| compound | system | theory | remark | result |
|---|---|---|---|---|
| GaN(0001) with 75% of the surface Ga atoms terminated by NH2 and 25% by NH3 | etch step *Ga + *NH2 + HF(g) + HF(g) → *Ga-F + HF(g) + NH3(g) (HF turning NH2 into NH3, with a second HF as the proton's relay), 1.05 nm² surface cell | rev-vdW-DF2//r2SCAN+rVV10 | not checked against measurements; includes a rearrangement after desorption; the polar slab has an unscreened field | desorption energy of both gaseous products -0.87 eV |
| an extra K atom in amorphous ZrB2 | relaxed from the largest voids, mean over sites | r2SCAN | not checked against measurements; a learned potential made the glass | solution energy (against bulk K) 4.07 eV |